When Sc4S5 (space group I4/m) is calculated with r²SCAN, the density is 3.24 g/cm3, the E_compound − E_competing phases is 11 meV per atom, the E_coh per atom is 5.63 eV per atom and the electronic DOS g(E_F) is 0.38 per eV per atom.
When W2MoMn3B4 (space group Amm2) is calculated with r²SCAN, the maximum magnetic moment on an individual atom is 2.44 Bohr magnetons, the μ_0M is 0.00 T, the absolute spin polarisation at the Fermi level is 0.0 % and the magnetic energy difference ΔE = E_other − E_FM (lowest-energy other order) is -5 meV per magnetic atom.